Within transition-state theory on r²SCAN on r²SCAN+rVV10 geometries, one Kr atom in low-density a-SiO2 (remark: not checked against measurements; the glass is a bond-switching model; uncertain by an order of magnitude or more; a real film may be far more permeable) is found to have a log₁₀[P/(mol m⁻¹ s⁻¹ Pa⁻¹)] for the dilute gas at 200 °C, 5-cell median of -18.1, a log₁₀[P/(mol m⁻¹ s⁻¹ Pa⁻¹)] for the dilute gas at 400 °C, 5-cell median of -16.9 and a log₁₀[P/(mol m⁻¹ s⁻¹ Pa⁻¹)] for the dilute gas at 900 °C, 5-cell median of -15.6.